| crystal | functional | remark | ΔE_diss(0 K) [eV] |
|---|---|---|---|
| gas-phase dissociation SiMe(NCO) → Si(NCO) + CH3 | PBE0-D3(BJ)//ωB97X-D3(BJ) | not checked against measurements | 3.02 |
| gas-phase bond fission of HfFCl₃ yielding HfCl₃ + F | PBE0-D3(BJ)//ωB97X-D3(BJ) | not checked against measurements | 6.71 |
| bond scission in a free Co(OAc) molecule yielding Co and OAc | CCSD(T)//ωB97X-D3(BJ) | not checked against measurements; spin-contaminated | 4.03 |
| gas-phase bond fission of VF₃ yielding VF₂ + F | ωB97M-V//ωB97X-D3(BJ) | not checked against measurements | 5.13 |